Task: estimate the optB88-vdW//rev-vdW-DF2 result for EtCp adsorbed on Rh(100) (remark: the same calculation in rev-vdW-DF2 missed its lab check).
Answer: energy of formation from CH<sub>4</sub>(g) and H<sub>2</sub>(g) 4.24 eV

Task: estimate the HSE06 on r2SCAN geometries result for an O atom (bonded to 2 Ga and 2 Zn; 3.96 Å from the defect) at interstitial H (charge +1; as a hydroxyl; nearest metals In at 2.5 Å, Zn at 2.5 Å, Zn at 2.8 Å, In at 2.9 Å and In at 3.0 Å) in amorphous In-Ga-Zn-O (In:Ga:Zn = 3:2:1) (remark: such values missed their lab check; a learned potential made the glass).
Answer: C_Q(¹⁷O) 3.26 MHz

Task: estimate the ωB97M-V//ωB97X-D3(BJ) result for gaseous CoCp(PMe3) (name: (cyclopentadienyl)(trimethylphosphine)cobalt).
Answer: energy change of the cation on relaxation from the neutral geometry -0.22 eV

Task: estimate the DFT-PBEsol result for the band of the bend of OH bonded to Si (mixed with the Si-O stretch of OH bonded to Si; 2 modes per cell) at the reacting site before the step O-HfBr3* + NH3 → O-HfBr2(NH2)* + HBr (earlier: HfBr4 binds at O-H and loses Br as HBr) on (101) surface of α-cristobalite SiO<sub>2</sub> with 4.9 Q³ silanols/nm² (1.6 nm² cell) (remark: not checked against measurements).
Answer: per-cell infrared absorption intensity for light polarized normal to the surface 130 km/mol

Task: estimate the DFT-r2SCAN result for CoAl [Pm-3m] (under a constant hydrostatic pressure of 4 GPa, in tension along [100], other stresses relaxed, stress and strain counted from the hydrostatic state) (remark: run without spin, though a magnetic state lies lower at the highest stress; past the first instability in r2SCAN).
Answer: lateral strain in the [010] direction at 42.5% elongation -10.0 %, lateral strain in the [010] direction at 45% elongation -10.3 %, lateral strain in the [010] direction at 47.5% elongation -10.5 %, lateral strain in the [010] direction at 50% elongation -10.8 %, lateral strain in the [010] direction at 52.5% elongation -11.0 % and lateral strain in the [010] direction at 55% elongation -11.2 %

Task: estimate the HSE06 on r2SCAN geometries result for an H atom (of a hydroxyl; nearest O at 0.979 and 2.14 Å; its O has In at 2.19 Å (which has 6 O), In at 2.24 Å (6 O), In at 2.48 Å (6 O)) at interstitial H (charge +1; as a hydroxyl; nearest metals In at 2.5 Å, In at 2.7 Å, In at 2.9 Å, In at 3.0 Å and In at 3.1 Å) in amorphous In-Ga oxide (In:Ga = 3:1) (remark: such values missed their lab check, which had only other elements; a learned potential made the glass).
Answer: quadrupolar coupling C_Q(²H) 0.259 MHz and asymmetry parameter η of the electric field gradient tensor 0.04

Task: estimate the r2SCAN+rVV10 result for Hf<sub>0.5</sub>Zr<sub>0.5</sub>O<sub>2</sub> in the tetragonal P42/nmc structure with Sc replacing 12.5% of the cations, charge-balanced by vacancies on 3.12% of the O sites (clamped to the polar phase's (001) plane at -2% biaxial strain, in its own lowest orientation, one quasi-random Hf14Zr14Sc4O62 cell).
Answer: mean bond length around O 2.145 Å

Q: What does DFT-PBEsol give for the C interstitial at the CoSi<sub>2</sub>(111)/3C-SiC(111) coincidence interface with both sides Si-terminated (one solute atom per 1.10 nm², matched at 9:13 surface cells, rotated by 13.9°, SiC strained by 1.5% and 1.5%) (remark: not checked against measurements; an idealized interface, with no sites tried inside the SiC; it's nearly two separate defects in one place)?
A: The segregation energy from its most stable form, which pushes one Co off its site into an interstice, in bulk CoSi2 (negative if bound) (most stable site) is -1.68 eV.

Q: What does binary-encounter-Bethe (BEB) theory on Hartree-Fock orbitals with an ωB97M-V threshold give for gaseous CoCp(CO)(OH2) (name: aqua(carbonyl)(cyclopentadienyl)cobalt) (remark: not checked against measurements; its ionization threshold is unsure; a ground state's spin is unsure)?
A: The electron-impact ionization rate constant (Maxwellian EEDF, T<sub>e</sub> = 2 eV) is 1.3e-15 m³/s, the electron-impact ionization rate constant (Maxwellian EEDF, T<sub>e</sub> = 3 eV) is 6.3e-15 m³/s, the electron-impact ionization rate constant (Maxwellian EEDF, T<sub>e</sub> = 5 eV) is 2.9e-14 m³/s and the electron-impact ionization rate constant (Maxwellian EEDF, T<sub>e</sub> = 10 eV) is 1.3e-13 m³/s.

Q: What does rev-vdW-DF2 give for the band of the symmetric Ge-H stretch of GeH3 bonded to Ge (mixed with the symmetric Ge-H stretch of GeH3 bonded to Si; one mode per cell) at the reacting site after the step Ge2H6(g) → GeH3* + GeH3* (at two bonded surface atoms (bare Si and bare Ge)) on otherwise H-covered Si(110) (1.3 nm² cell) (remark: not checked against measurements; the product may have lower forms)?
A: The per-cell infrared absorption intensity for light polarized normal to the surface is 62 km/mol.

Q: What does rev-vdW-DF2 give for SiHI<sub>2</sub> adsorbed on the N(CH<sub>3</sub>)<sub>2</sub>-precovered Si-terminated NbSi<sub>2</sub>(10-12) surface (3.9 N(CH<sub>3</sub>)<sub>2</sub>/nm²) (1.53 nm² cell) (remark: the surface itself rearranges; a bond is so stretched that an adsorbate may be little more than its pieces; the layer rearranges into a higher form than its reference, and a lower one may exist; an adsorbed state may be short-lived)?
A: The q<sub>ads</sub> (Bader) is -0.94 e, the ΔWF on adsorption is 0.39 eV and the largest harmonic frequency of the adsorbed species is 1068 1/cm.

Q: What does LAK on r2SCAN geometries give for an O atom (bonded to 3 In; 2.98 Å from the defect) at interstitial H (charge -1; as a hydroxyl; nearest metals In at 2.5 Å, In at 2.5 Å, In at 2.5 Å, Ga at 2.9 Å and Ga at 3.1 Å) in amorphous In-Ga mixed oxide with a molar In-to-Ga ratio of 1:2 (remark: such values missed their lab check; a learned potential made the glass; metals trap two of the electrons, and in HSE06 such forms are almost never as stable as charge +1; includes a lasting rearrangement of the glass)?
A: The C_Q(¹⁷O) is 4.60 MHz.

Q: What does rev-vdW-DF2 give for an ordered monolayer of the carboxylic acid C13H23F3O2 (R-COOH → RCOO* + H*, R = 12,12,12-trifluorododecyl, H* on a surface anion) on rutile TiO<sub>2</sub>, clean (110) surface (3.92 molecules per nm², 3 per cell) (remark: sensitive to the slab's thickness; not every molecule is bonded to the surface; protons moved, so the layer isn't quite the equation's product)?
A: The number of gauche defects in the tails is 0 per cell, the mean count of surface attachment bonds is 1.33 per molecule and the average O–Ti bond length (molecule–surface) is 2.07 Å.

Q: What does r2SCAN molecular dynamics give for one impact of a neutral 25 eV Ar atom on β-Si<sub>3</sub>N<sub>4</sub>(0001) with 6.0 NH<sub>2</sub> and 6.0 NH groups per nm², Cl-substituted at 4.0 NH<sub>2</sub> sites per nm² (incident along the normal, on a line that passes 1.45 Å from Cl 0.3 Å above the top and 1.65 Å from H 0.8 Å below the top, slab at 0 K, depths below the host's highest atom, negative above it) (remark: one trajectory, not a mean)?
A: The ΔE<sub>pot</sub> at 303.1 fs is 7.37 eV and the ΔE<sub>pot</sub> at 465 fs is 4.05 eV.

Task: estimate the r2SCAN on r2SCAN+rVV10 geometries result for HfS2 (P-3m1) with Ta on 4.17% of the Hf sites (6.2×10²⁰ cm⁻³) (bulk layered crystal, periodic array of neutral dopants, at the undoped r2SCAN+rVV10 lattice, site symmetry -3m, no spin-orbit coupling) (remark: not checked against measurements; another form is close in energy, and other methods may prefer it; its carriers are neither clearly free nor bound).
Answer: theoretical mean height above the valence band edge of the majority-spin impurity band in the forbidden gap 1.21 eV, theoretical onset of the in-gap majority-spin impurity band (VBM set to zero) 1.08 eV, theoretical top of the spin-up (majority) in-gap impurity band, referenced to the valence band top 1.26 eV, occupancy of the majority-spin in-gap impurity band 89 %, projection of the spin-up (majority) in-gap impurity band onto the Ta atom 44 % and proportion of the impurity-induced majority-spin gap states on the tantalum atom's nearest neighbours 12 %

Q: What does r2SCAN+rVV10 give for the band of the bend of OH bonded to Ga and In (the higher in wavenumber of 2 such; one mode per cell) at the reacting site before the step O-H* + O-MoO2Cl* → (O)2MoO2* + HCl (earlier: MoO2Cl2 binds at O-H and loses Cl as HCl) on a-InGaZnO<sub>4</sub> with 6.9 surface OH sites per nm² (1.2 nm² cell) (remark: not checked against measurements; one small patch, and a learned potential made the glass)?
A: The per-cell infrared absorption intensity for light polarized normal to the surface is 0.4 km/mol.